First-principles data

crystal	space group	method	remark	onset of direct absorption at 1 per μm [eV]	calculated onset above band gap [eV]	onset of direct absorption at 10 per μm [eV]	direct absorption at 589 nm [per μm]	efficiency of an ideal solar cell 0.5 μm thick by direct absorption [%]
orthorhombic C₁₂H₁₀Br₂CdN₄S₄	P2₁2₁2, No. 18	r2SCAN+rVV10 shifted to the HSE06 gap	-	3.59	0.23	4.18	0.00	0.9
monoclinic Li₃MnH₇	Cm, No. 8	r2SCAN shifted to the HSE06 gap	-	3.91	1.09	5.29	0.00	0.8
Li7OF5	Cmcm	r2SCAN shifted to the HSE06 gap	-	7.46	1.18	7.90	0.00	0.0
monoclinic Na₄CdH₆	Cc, No. 9	r2SCAN shifted to the HSE06 gap	-	5.34	0.20	5.50	0.00	0.0
monoclinic LiGd(CN₂)₂	P2₁/m, No. 11	r2SCAN shifted to the HSE06 gap	-	4.48	0.17	4.62	0.00	0.0
BaSrCa2Se4	P2/m	r2SCAN+rVV10 shifted to the HSE06 gap	-	3.45	0.64	3.63	0.00	1.8
monoclinic Fr₂Li₃Br₅	C2/m, No. 12	r2SCAN+rVV10 shifted to the HSE06 gap	-	5.44	0.12	6.62	0.00	0.0
Na2Pt(BO3)2	R-3	r2SCAN shifted to the HSE06 gap	-	4.06	0.15	4.23	0.00	0.0
orthorhombic Ba₂BiScTi₂O₉	Cmmm, No. 65	r2SCAN shifted to the HSE06 gap + spin-orbit coupling	-	3.32	0.51	3.50	0.00	1.8
monoclinic KHgBr₂Cl	P2₁/m, No. 11	r2SCAN+rVV10 shifted to the HSE06 gap	-	3.65	0.30	4.24	0.00	0.6
tetragonal KHCl₂	I4/mcm, No. 140	r2SCAN+rVV10 shifted to the HSE06 gap	-	7.04	0.03	7.84	0.00	0.0
monoclinic ZnAl₂Se₂S₂	Pm, No. 6	r2SCAN shifted to the HSE06 gap	-	3.81	0.80	4.44	0.00	0.9
rhombohedral Na₃Ag₃CdBr₈	R-3m, No. 166	r2SCAN+rVV10 shifted to the HSE06 gap	-	4.52	0.94	5.27	0.00	0.1
monoclinic KLaGeS₄	P2₁, No. 4	r2SCAN+rVV10 shifted to the HSE06 gap	-	3.75	0.41	4.23	0.00	0.6
triclinic C₁₀H₁₈CaO₅	P-1, No. 2	r2SCAN+rVV10 shifted to the HSE06 gap	-	7.06	0.06	7.71	0.00	0.0
monoclinic Li₄(OH)₃Cl	P2₁/m, No. 11	r2SCAN shifted to the HSE06 gap	-	6.59	0.08	7.68	0.00	0.0
tetragonal Cu₂BeBr₄	I-42m, No. 121	r2SCAN shifted to the HSE06 gap	-	3.68	0.06	5.06	0.00	0.6
triclinic C₆H₂Cl₃NO₂	P-1, No. 2	r2SCAN+rVV10 shifted to the HSE06 gap	-	3.51	0.02	3.66	0.00	1.2
rhombohedral CsAsP₂O₈	R-3, No. 148	r2SCAN shifted to the HSE06 gap	-	5.75	0.25	5.87	0.00	0.0
Pb2Fe(CN)6	P-3	r2SCAN+rVV10 shifted to the HSE06 gap	-	4.80	0.05	4.95	0.00	0.0
orthorhombic CsKZnH₄	Cmcm, No. 63	r2SCAN shifted to the HSE06 gap	-	4.52	0.05	4.95	0.00	0.0
rhombohedral SrCaIn₂Br₆	R3, No. 146	r2SCAN+rVV10 shifted to the HSE06 gap	-	4.32	0.12	4.37	0.00	0.0
FrOsF6	R-3m	r2SCAN shifted to the HSE06 gap	-	3.84	0.01	6.58	0.00	0.1
monoclinic Nd₂HgO₄	C2/m, No. 12	r2SCAN shifted to the HSE06 gap	4f levels left out	4.10	0.34	4.66	0.00	0.0